Simulation summary

Ir7Ni [Fm-3m] by OFR2 (remark: doubtful: it includes the strain energy of another functional's geometry) → formation energy 0.0 eV per atom
C4H4Br2 [P-1], on the lattice of C4H4I2 by rVV10 → effective mass of electrons 1.50 m0
NbMo3Se6Te2 [P3m1], +1.6% biaxial strain in the (0001) plane, other dimensions held by HSE06+D3(BJ) → theoretical electronic band gap 0.0 eV
Hf4AuGeC2 [P-6m2], (0001) plane strained biaxially by -1.5% by MVS → density of states N(E) averaged over approximately E_F ± 0.2 eV 0.426 states/eV per atom
Cs2NaScCl6 [P4/mmm], 67% unlike-species pairs, P4/mmm ordering by r²SCAN → relative energy E_rel (reference: Fm-3m ordering) 37.35 meV/atom
C5H5NO3S [P21/c] by PET-OMat-S+D3(BJ) (machine-learned potential) (remark: without LO-TO splitting) → top zone-centre optical mode 3203 cm-1
TaRuCoAl [Pmmm], on the lattice of TaRuCoCu by SOGGA → density of states N(E) averaged over approximately E_F ± 0.2 eV 0.568 states/eV per atom, average v_F 3.896 10⁵ m/s, largest local magnetic moment (spin contribution) 0.000 μB
TiFe2Si [Fm-3m], in the unit cell of TiFe2Ge by LDA → largest local magnetic moment (spin contribution) 0.000 μB, ν_VRH 0.236, longitudinal sound speed in the polycrystalline material 7.734 km s⁻¹, v_t (polycrystal) 4.548 km s⁻¹, Debye temperature (elastic) 667.5 K